Relaxed structures from a DFT study of these cases:
- tricarbonyl(trimethylenemethane)ruthenium adsorbed on a full inhibitor layer of 1-octanethiol (bound by OctSH → C8H17S* + ½ H2; 5.7 per nm²) on bare Ru(0001)
- the reaction Ru(tmm)(CO)3 → Ru(tmm)(CO)2* + CO* (Ru(tmm)(CO)3 = tricarbonyl(trimethylenemethane)ruthenium) at a full inhibitor layer of 1-octanethiol (bound by OctSH → C8H17S* + ½ H2; 5.7 per nm²) on bare Ru(0001)
- the reaction [C8H17S]* + Ru(tmm)(CO)3 → [C8H17S]Ru(tmm)(CO)2* + CO (Ru(tmm)(CO)3 = tricarbonyl(trimethylenemethane)ruthenium) at a full inhibitor layer of 1-octanethiol (bound by OctSH → C8H17S* + ½ H2; 5.7 per nm²) on bare Ru(0001)
- the reaction Ru(tmm)(CO)3 → C7H5O3Ru* + H* (by C-H scission; Ru(tmm)(CO)3 = tricarbonyl(trimethylenemethane)ruthenium) at a full inhibitor layer of 1-octanethiol (bound by OctSH → C8H17S* + ½ H2; 5.7 per nm²) on bare Ru(0001)
- tricarbonyl(trimethylenemethane)ruthenium adsorbed on a full inhibitor layer of 1-octanethiol (bound by OctSH → C8H17S* + ½ H2; 5.7 per nm²), less one molecule per cell, on bare Ru(0001)
- the reaction Ru(tmm)(CO)3 → Ru(tmm)(CO)2* + CO* (Ru(tmm)(CO)3 = tricarbonyl(trimethylenemethane)ruthenium) at a full inhibitor layer of 1-octanethiol (bound by OctSH → C8H17S* + ½ H2; 5.7 per nm²), less one molecule per cell, on bare Ru(0001)
- the reaction [C8H17S]* + Ru(tmm)(CO)3 → [C8H17S]Ru(tmm)(CO)2* + CO (Ru(tmm)(CO)3 = tricarbonyl(trimethylenemethane)ruthenium) at a full inhibitor layer of 1-octanethiol (bound by OctSH → C8H17S* + ½ H2; 5.7 per nm²), less one molecule per cell, on bare Ru(0001)
- the reaction Ru(tmm)(CO)3 → C7H5O3Ru* + H* (by C-H scission; Ru(tmm)(CO)3 = tricarbonyl(trimethylenemethane)ruthenium) at a full inhibitor layer of 1-octanethiol (bound by OctSH → C8H17S* + ½ H2; 5.7 per nm²), less one molecule per cell, on bare Ru(0001)

They can include metastable forms and reference structures, such as a clean host or a free molecule. Learned potentials proposed many of the starting structures, and made any amorphous part.

A slab (C71H142O3Ru101S8), relaxed in r2SCAN+rVV10 with the first 50 atoms held:
325
Lattice="13.485 0 0 -6.7425 11.6784 0 0 0 35" pbc="T T F"
Ru 0 1.557 6
Ru 2.697 1.557 6
Ru 5.394 1.557 6
Ru 8.091 1.557 6
Ru 10.788 1.557 6
Ru -1.349 3.893 6
Ru 1.348 3.893 6
Ru 4.045 3.893 6
Ru 6.742 3.893 6
Ru 9.439 3.893 6
Ru -2.697 6.229 6
Ru 0 6.229 6
Ru 2.697 6.229 6
Ru 5.394 6.229 6
Ru 8.091 6.229 6
Ru -4.046 8.564 6
Ru -1.349 8.564 6
Ru 1.348 8.564 6
Ru 4.045 8.564 6
Ru 6.742 8.564 6
Ru -5.394 10.9 6
Ru -2.697 10.9 6
Ru 0 10.9 6
Ru 2.697 10.9 6
Ru 5.394 10.9 6
Ru 1.348 0.779 8.126
Ru 4.045 0.779 8.126
Ru 6.742 0.779 8.126
Ru 9.439 0.779 8.126
Ru 12.136 0.779 8.126
Ru 0 3.114 8.126
Ru 2.697 3.114 8.126
Ru 5.394 3.114 8.126
Ru 8.091 3.114 8.126
Ru 10.788 3.114 8.126
Ru -1.349 5.45 8.126
Ru 1.348 5.45 8.126
Ru 4.045 5.45 8.126
Ru 6.742 5.45 8.126
Ru 9.439 5.45 8.126
Ru -2.697 7.786 8.126
Ru 0 7.786 8.126
Ru 2.697 7.786 8.126
Ru 5.394 7.786 8.126
Ru 8.091 7.786 8.126
Ru -4.046 10.121 8.126
Ru -1.349 10.121 8.126
Ru 1.348 10.121 8.126
Ru 4.045 10.121 8.126
Ru 6.742 10.121 8.126
Ru 2.696 1.559 10.234
Ru 5.384 1.559 10.247
Ru 8.088 1.561 10.234
Ru -1.355 3.897 10.226
Ru 1.355 3.899 10.241
Ru 4.049 3.904 10.22
Ru 9.434 3.902 10.232
Ru -2.696 6.231 10.239
Ru 0.008 6.234 10.207
Ru 2.691 6.226 10.208
Ru 8.101 6.232 10.249
Ru 4.056 8.573 10.234
Ru -2.701 10.911 10.244
Ru -0.008 10.908 10.234
Ru 0.001 1.527 10.255
Ru 10.788 1.549 10.253
Ru 6.761 3.887 10.254
Ru 5.405 6.246 10.251
Ru -4.053 8.587 10.261
Ru -1.337 8.555 10.279
Ru 1.324 8.557 10.259
Ru 6.729 8.579 10.285
Ru -5.398 10.882 10.257
Ru 2.716 10.908 10.263
Ru 5.412 10.89 10.258
Ru 1.388 0.784 12.315
Ru 4.056 0.775 12.302
Ru 6.736 0.805 12.29
Ru 9.411 0.776 12.317
Ru 0.007 3.111 12.268
Ru 2.692 3.135 12.283
Ru 5.376 3.14 12.297
Ru 8.116 3.133 12.328
Ru 10.815 3.134 12.287
Ru -1.33 5.448 12.277
Ru 1.401 5.432 12.296
Ru 4.07 5.422 12.277
Ru 6.734 5.443 12.313
Ru 9.462 5.461 12.307
Ru -2.702 7.784 12.302
Ru 2.7 7.765 12.265
Ru -1.344 10.132 12.3
Ru 1.358 10.128 12.296
Ru 12.127 0.835 12.428
Ru 5.358 7.758 12.441
Ru 8.144 7.75 12.441
Ru -4.021 10.132 12.352
Ru 4.001 10.113 12.4
Ru -0.003 7.817 12.544
Ru 6.798 10.128 12.525
C 6.725 8.447 13.79
C 5.365 10.987 13.788
S 8.026 1.51 14.048
S 0.036 5.958 14.03
S 2.543 1.757 14.082
S 5.377 4.712 14.103
S 3.698 8.554 14.11
S -0.091 9.524 14.133
S 11.944 2.419 14.161
S 9.441 6.807 14.245
C -3.341 10.327 14.711
Ru -4.811 9.238 14.759
O 6.735 8.28 15.033
O 5.185 10.99 14.981
O -2.547 11.076 15.148
H 8.197 5.013 15.228
H 3.885 6.171 15.311
H 10.483 0.984 15.372
H 2.447 9.973 15.543
C 10.959 1.924 15.648
H 1.478 3.298 15.553
C 4.414 5.261 15.601
H -1.643 8.452 15.591
H 6.937 0.184 15.678
C 1.77 2.256 15.686
H -0.719 4.455 15.652
H 3.681 4.461 15.73
C 8.665 5.896 15.668
C 2.916 9.004 15.73
C 7.565 1.067 15.795
H 0.867 1.652 15.757
H 6.004 2.502 15.78
H 10.199 2.704 15.753
C -0.392 5.495 15.763
H 2.132 8.251 15.849
C -0.62 8.799 15.762
H 0.028 7.936 15.877
H 6.932 11.028 15.87
H -1.273 6.099 15.984
H 7.889 6.575 16.021
C -5.548 10.697 16.104
H -4.828 11.505 16.154
H 8.49 0.801 16.314
C 6.817 2.207 16.452
H 7.486 3.073 16.529
H 10.247 4.674 16.5
H 12.517 0.953 16.74
H 3.274 1.119 16.727
H 1.497 4.95 16.673
H 5.849 6.394 16.716
C 5.286 5.462 16.825
C 9.657 5.557 16.768
C -4.19 8.978 16.83
H 4.548 9.855 16.826
C 11.809 1.773 16.885
C 2.691 2.033 16.872
H 3.426 2.842 16.939
H 6.022 4.656 16.892
C 0.657 5.628 16.852
H -3.111 6.375 16.887
H 1.084 6.636 16.878
C 3.839 9.035 16.931
H -1.226 10.515 16.909
H -1.085 2.682 17.049
H 4.439 8.122 16.981
H -3.265 9.529 16.993
C -0.514 9.692 16.979
H 0.486 10.129 17.046
H -4.128 7.97 17.231
C -5.392 9.737 17.211
H 5.564 1.008 17.735
C 6.222 1.881 17.824
H 10.395 0.57 17.985
H 8.308 4.452 18.046
H 1.202 1.084 18.089
C 10.96 1.503 18.12
H 5.564 2.715 18.096
C 8.933 5.351 18.097
C 4.465 5.486 18.111
H 3.737 6.308 18.084
H -1.708 8.294 18.111
H 2.389 10.095 18.13
C 1.897 1.928 18.169
H 10.213 2.3 18.231
H -0.426 4.308 18.165
H 3.872 4.565 18.179
C -0.008 5.322 18.193
H 8.238 6.186 18.246
C -0.782 8.87 18.238
C 3.001 9.184 18.2
C 7.21 9.439 18.177
H 1.278 2.825 18.298
H -0.869 5.988 18.315
H 2.286 8.351 18.255
H 6.286 9.995 18.276
H 0.022 8.137 18.367
H 7.748 0.723 18.856
H 7.389 8.629 18.877
C 7.199 1.666 18.979
H 7.958 2.459 18.975
H 10.547 4.424 19.209
H 12.473 0.552 19.325
H 3.374 0.827 19.272
H 1.739 4.766 19.341
H 6.094 4.813 19.34
C 9.854 5.27 19.308
H -3.007 6.173 19.342
H 5.891 6.552 19.325
C 11.8 1.416 19.387
C 2.776 1.74 19.394
H -1.032 2.297 19.444
C 0.888 5.453 19.415
C 5.334 5.606 19.356
H -1.749 10.39 19.414
H 3.498 2.565 19.46
H 1.321 6.463 19.451
H 4.483 8.374 19.54
C 3.796 9.228 19.497
C -0.892 9.709 19.502
H 4.428 10.124 19.519
H 0 10.343 19.6
H 5.681 0.911 20.306
C 6.465 1.677 20.318
H 5.936 2.636 20.414
H 10.299 0.466 20.61
H 8.455 4.244 20.581
C 9.071 5.153 20.609
C 4.538 5.51 20.648
H -1.937 8.221 20.649
H 1.313 0.794 20.656
C 10.964 1.339 20.654
C 1.982 1.664 20.689
H 10.302 2.215 20.695
H -0.313 4.173 20.657
H 3.975 4.567 20.651
C 0.113 5.185 20.699
H -0.747 5.863 20.745
H 8.361 5.988 20.671
H 3.782 6.306 20.678
H 2.239 8.33 20.674
C -1.04 8.848 20.748
C 2.886 9.217 20.718
H 2.207 10.08 20.673
H 1.33 2.544 20.763
H -0.189 8.156 20.804
H 7.83 0.497 21.506
C 7.334 1.477 21.553
H 8.143 2.218 21.566
H 10.65 4.308 21.815
H 12.433 0.386 21.909
H 3.488 0.691 21.88
C 11.799 1.283 21.924
C 2.863 1.593 21.926
H -0.992 2.134 21.94
H 3.565 2.438 21.919
H 1.794 4.648 21.938
H 6.163 4.789 21.86
C 9.934 5.14 21.862
C 5.398 5.576 21.902
H -2.944 6.054 21.896
H 5.949 6.526 21.923
C 0.937 5.333 21.968
H 1.366 6.344 22.008
C 3.625 9.226 22.048
C -1.115 9.64 22.044
H -1.979 10.317 22.013
H 4.301 8.363 22.095
H 4.265 10.116 22.107
H -0.228 10.281 22.126
H 5.717 0.846 22.817
C 6.528 1.581 22.844
H 6.038 2.562 22.877
H 8.499 4.122 23.091
H 4.032 4.481 23.143
C 9.109 5.033 23.138
H 10.263 0.448 23.174
C 10.957 1.297 23.191
C 2.082 1.602 23.233
H 10.326 2.193 23.185
H -0.291 4.066 23.191
C 0.123 5.081 23.23
C 4.59 5.425 23.184
H -0.742 5.752 23.238
H 8.396 5.864 23.174
H 3.83 6.215 23.228
H -2.101 8.122 23.201
H 2.039 8.309 23.164
C 2.68 9.196 23.242
H 2.003 10.058 23.183
H 1.41 0.736 23.26
H 1.432 2.485 23.252
H -0.352 8.066 23.282
C -1.207 8.752 23.277
H 7.855 0.408 24.098
C 7.352 1.379 24.107
H 8.127 2.143 24.207
H 10.665 4.195 24.401
H 6.177 4.644 24.439
C 9.951 5.023 24.406
C 5.446 5.457 24.442
H 12.411 0.363 24.501
H 3.622 0.717 24.477
C 11.789 1.261 24.464
C 2.981 1.601 24.461
H -1.024 2.123 24.518
H 3.638 2.476 24.467
H 1.783 4.581 24.536
C 0.928 5.262 24.509
H -2.959 5.948 24.501
H 6.002 6.396 24.514
H 1.32 6.281 24.583
C 3.4 9.194 24.582
C -1.237 9.539 24.579
H -2.097 10.212 24.609
H 4.055 8.324 24.672
H 4.02 10.087 24.694
H -0.337 10.151 24.684
H 6.725 1.42 25.001
H 9.33 4.924 25.299
H 4.839 5.359 25.344
H 11.161 1.271 25.358
H 2.402 1.612 25.387
H 0.321 5.073 25.397
H -1.298 8.882 25.448
H 2.697 9.17 25.417

A slab (C70H142O2Ru101S8), relaxed in r2SCAN+rVV10 with the first 50 atoms held:
323
Lattice="13.485 0 0 -6.7425 11.6784 0 0 0 35" pbc="T T F"
Ru 0 1.557 6
Ru 2.697 1.557 6
Ru 5.394 1.557 6
Ru 8.091 1.557 6
Ru 10.788 1.557 6
Ru -1.349 3.893 6
Ru 1.348 3.893 6
Ru 4.045 3.893 6
Ru 6.742 3.893 6
Ru 9.439 3.893 6
Ru -2.697 6.229 6
Ru 0 6.229 6
Ru 2.697 6.229 6
Ru 5.394 6.229 6
Ru 8.091 6.229 6
Ru -4.046 8.564 6
Ru -1.349 8.564 6
Ru 1.348 8.564 6
Ru 4.045 8.564 6
Ru 6.742 8.564 6
Ru -5.394 10.9 6
Ru -2.697 10.9 6
Ru 0 10.9 6
Ru 2.697 10.9 6
Ru 5.394 10.9 6
Ru 1.348 0.779 8.126
Ru 4.045 0.779 8.126
Ru 6.742 0.779 8.126
Ru 9.439 0.779 8.126
Ru 12.136 0.779 8.126
Ru 0 3.114 8.126
Ru 2.697 3.114 8.126
Ru 5.394 3.114 8.126
Ru 8.091 3.114 8.126
Ru 10.788 3.114 8.126
Ru -1.349 5.45 8.126
Ru 1.348 5.45 8.126
Ru 4.045 5.45 8.126
Ru 6.742 5.45 8.126
Ru 9.439 5.45 8.126
Ru -2.697 7.786 8.126
Ru 0 7.786 8.126
Ru 2.697 7.786 8.126
Ru 5.394 7.786 8.126
Ru 8.091 7.786 8.126
Ru -4.046 10.121 8.126
Ru -1.349 10.121 8.126
Ru 1.348 10.121 8.126
Ru 4.045 10.121 8.126
Ru 6.742 10.121 8.126
Ru 2.697 1.554 10.239
Ru 5.385 1.556 10.247
Ru 8.093 1.561 10.234
Ru -1.356 3.901 10.236
Ru 1.354 3.903 10.242
Ru 4.052 3.908 10.218
Ru 9.434 3.901 10.238
Ru -2.694 6.226 10.245
Ru 0.005 6.23 10.21
Ru 2.687 6.234 10.219
Ru 5.395 6.24 10.248
Ru 8.097 6.234 10.244
Ru 4.05 8.574 10.241
Ru 6.75 8.576 10.243
Ru -0.004 10.907 10.238
Ru 0.004 1.529 10.251
Ru 10.792 1.553 10.251
Ru 6.762 3.89 10.257
Ru 1.334 8.546 10.273
Ru -4.05 8.578 10.253
Ru -1.34 8.563 10.281
Ru -5.388 10.88 10.252
Ru -2.714 10.902 10.254
Ru 2.712 10.902 10.264
Ru 5.416 10.892 10.257
Ru 1.383 0.799 12.309
Ru 4.067 0.784 12.306
Ru 6.733 0.8 12.291
Ru 9.438 0.768 12.325
Ru 12.111 0.808 12.318
Ru 0.006 3.108 12.268
Ru 2.698 3.146 12.278
Ru 5.375 3.144 12.297
Ru 8.113 3.13 12.332
Ru 10.824 3.122 12.306
Ru -1.343 5.447 12.296
Ru 1.405 5.436 12.297
Ru 4.072 5.428 12.271
Ru 6.723 5.48 12.311
Ru 9.451 5.459 12.291
Ru -2.704 7.744 12.32
Ru 2.74 7.784 12.304
Ru 5.402 7.797 12.309
Ru -1.339 10.143 12.297
Ru 1.36 10.121 12.297
Ru 4.048 10.117 12.323
Ru 8.099 7.777 12.36
Ru -0.005 7.819 12.537
Ru -4.012 10.119 12.515
Ru 6.79 10.114 12.494
S 8.03 1.502 14.042
S 0.053 5.961 14.023
S 2.537 1.786 14.083
S 5.388 4.698 14.112
S 3.818 8.651 14.148
S -0.116 9.533 14.13
S 11.946 2.277 14.163
S 9.346 7.113 14.201
C 6.429 10.46 14.343
C -3.541 10.44 14.407
H 8.773 4.795 14.717
Ru -5.214 9.321 14.854
O 5.665 10.904 15.136
O -2.76 10.988 15.12
H 3.792 6.162 15.216
C 8.834 5.684 15.35
H 10.549 0.797 15.412
H 2.364 10.074 15.422
C 4.28 5.233 15.518
H -1.684 8.432 15.537
C 10.931 1.793 15.637
H 1.303 3.198 15.561
H -0.694 4.446 15.64
H 3.527 4.445 15.566
H 7.812 5.956 15.613
H 6.969 0.159 15.672
C 1.724 2.2 15.688
H 5.908 2.406 15.741
H 10.099 2.501 15.672
C -0.369 5.487 15.748
H 2.06 8.353 15.731
C -0.675 8.798 15.74
C 2.835 9.12 15.666
C 7.555 1.071 15.79
H 0.898 1.496 15.771
H -0.015 7.948 15.888
H -1.249 6.09 15.966
H 8.479 0.853 16.332
C 6.742 2.182 16.416
H 10.306 4.536 16.43
H 7.353 3.092 16.458
C 7.043 8.544 16.53
H 6.042 8.934 16.503
C -5.428 10.747 16.538
C 9.726 5.454 16.569
H -6.375 11.258 16.577
H 1.499 4.939 16.699
H -3.013 6.247 16.659
H 5.722 6.27 16.683
H 7.154 7.481 16.688
C -4.077 8.833 16.736
H -4.532 11.332 16.677
H 12.528 1.049 16.837
H 3.289 1.201 16.774
C 5.089 5.387 16.788
C 0.67 5.638 16.845
H 1.115 6.64 16.838
H -3.221 9.483 16.846
H -1.343 10.525 16.829
C 11.75 1.812 16.905
C 2.673 2.1 16.868
H 3.38 2.934 16.86
H 5.765 4.535 16.899
H -3.926 7.783 16.913
C 3.654 9.184 16.936
C -5.366 9.382 16.928
C -0.619 9.716 16.941
H 4.383 9.995 16.861
H -1.221 2.775 17.006
H 0.37 10.177 17.013
H 4.219 8.253 17.052
H 5.573 0.95 17.747
C 6.175 1.865 17.802
H 8.281 4.499 17.858
C 8.933 5.38 17.874
H 8.26 6.243 17.939
H 10.362 0.618 18.049
H 3.559 6.362 17.978
C 10.907 1.567 18.148
H 5.464 2.663 18.051
C 4.256 5.518 18.057
H -1.808 8.35 18.124
H 2.232 10.323 18.1
H 1.17 1.261 18.154
C 1.899 2.078 18.182
H 10.142 2.35 18.23
H -0.441 4.377 18.19
H 3.633 4.625 18.18
C -0.026 5.392 18.183
H 2.044 8.584 18.234
C -0.884 8.933 18.224
C 2.794 9.383 18.178
H 1.31 2.999 18.273
H -0.891 6.059 18.251
H -0.081 8.203 18.372
H 7.758 0.832 18.883
H 7.883 2.579 18.92
C 7.163 1.752 18.963
H 10.49 4.503 19.098
C 9.802 5.359 19.125
H -3.05 6.256 19.135
H 5.707 6.625 19.202
H 3.349 0.983 19.332
H 5.896 4.887 19.294
C 5.142 5.687 19.286
H -1.827 10.51 19.343
H 12.433 0.68 19.379
C 11.754 1.542 19.413
C 2.776 1.917 19.413
H -1.084 2.429 19.432
H 3.522 2.721 19.447
H 1.69 4.903 19.403
C 0.832 5.585 19.423
H 1.257 6.598 19.428
H 4.229 8.487 19.506
C 3.609 9.391 19.465
C -0.983 9.817 19.457
H 4.308 10.237 19.453
H -0.082 10.44 19.531
H 5.677 0.994 20.326
C 6.432 1.79 20.304
H 5.866 2.73 20.361
H 8.347 4.416 20.401
C 8.974 5.319 20.403
H 8.274 6.164 20.402
C 4.374 5.657 20.599
H 3.625 6.46 20.612
H 10.266 0.627 20.673
H 1.27 1.079 20.703
C 10.927 1.503 20.687
C 1.976 1.918 20.708
H 10.262 2.376 20.703
H 1.36 2.826 20.748
H -0.387 4.344 20.686
H 3.803 4.72 20.656
C 0.026 5.362 20.695
H -0.844 6.031 20.691
H -2.065 8.411 20.674
H 2.031 8.615 20.696
C -1.146 9.01 20.736
C 2.733 9.461 20.706
H 2.109 10.364 20.663
H -0.32 8.291 20.81
H 7.837 0.714 21.543
C 7.306 1.675 21.546
H 8.088 2.445 21.526
H 10.511 4.517 21.691
C 9.799 5.355 21.683
H -3.073 6.266 21.697
H 6.03 4.98 21.791
C 5.265 5.767 21.828
H 5.814 6.718 21.801
H 3.448 0.935 21.934
H -1.031 2.346 21.947
H 3.567 2.679 21.936
H 12.406 0.597 21.966
C 11.767 1.489 21.956
C 2.845 1.852 21.955
H 1.689 4.906 21.986
C 0.817 5.572 21.976
H 1.224 6.593 21.991
C 3.508 9.446 22.015
C -1.173 9.856 22
H 4.195 10.301 22.046
H -0.259 10.462 22.045
H -2.008 10.567 21.951
H 4.139 8.549 22.054
H 5.713 1.041 22.839
C 6.496 1.807 22.832
H 5.968 2.77 22.821
H 8.319 4.401 22.908
C 8.939 5.305 22.939
H 8.236 6.146 22.924
H 3.93 4.717 23.138
C 4.492 5.659 23.135
H 10.24 0.674 23.226
C 10.924 1.531 23.221
H 10.283 2.42 23.189
H 1.417 2.803 23.244
H -0.415 4.32 23.21
C -0.015 5.342 23.229
H -0.889 6.001 23.205
H 3.736 6.453 23.178
H -2.212 8.438 23.236
H 1.909 8.627 23.19
C 2.599 9.479 23.237
H 1.969 10.376 23.188
H 1.362 1.056 23.292
C 2.05 1.908 23.252
H -0.467 8.294 23.288
C -1.285 9.024 23.27
H 7.864 0.746 24.141
C 7.324 1.696 24.104
H 8.069 2.493 24.168
C 9.745 5.333 24.23
H 10.448 4.497 24.275
H -3.156 6.253 24.308
H 6.111 4.907 24.366
C 5.384 5.724 24.367
H 5.946 6.661 24.396
H 3.562 1.023 24.532
C 11.753 1.538 24.497
C 2.935 1.917 24.491
H -1.072 2.409 24.532
H 3.605 2.782 24.489
C 0.768 5.566 24.515
C -1.246 9.863 24.538
H 12.386 0.649 24.559
H 1.629 4.894 24.573
H 1.15 6.59 24.567
H 3.966 8.546 24.637
C 3.36 9.452 24.554
H 4.034 10.309 24.634
H -0.312 10.426 24.604
H -2.066 10.587 24.554
H 6.694 1.755 24.994
H 9.098 5.274 25.107
H 4.803 5.655 25.289
H 11.122 1.562 25.388
H 2.345 1.954 25.409
H 0.15 5.396 25.399
H -1.329 9.247 25.435
H 2.684 9.479 25.411
